DFT results

- Ga4NP2As (space group P3m1, no. 156), at 7.5 GPa: r2SCAN (remark: doubtful: the result may have an error that comes from the set-up or the analysis) first-shell ⟨d⟩ at the Ga site 2.227 Å